DFT results

With AM05, we obtain for the neutral O vacancy (site 2 of 2) in SnBaO₃ (space group P4/mmm) (referenced to the elemental phases, 30 atoms per supercell, biaxial ε∥ = -3% in (001)) a defect formation enthalpy ΔHf of 3.85 eV.
Calculations on the (11-20) surface of BiSnAg (space group R-3m) (6.7 Å thick layer) with HSE06 hybrid DFT (remark: doubtful: it includes the strain energy of another functional's geometry) yield a γ_surf of 0.45 J/m².
Calculations on a Ta-for-Re substitution in double perovskite ReCoBa₂O₆ (1-in-4 replacement) with r2SCAN meta-GGA (remark: not the ground state) yield a net μ_spin per cell of 10 μB and a maximum spin magnetic moment on a single atom of 2.596 μB.
With GGA-PBEsol, we obtain for ZnCdGe₂O₆ (space group C2/c) a formation energy of -1.58 eV per atom.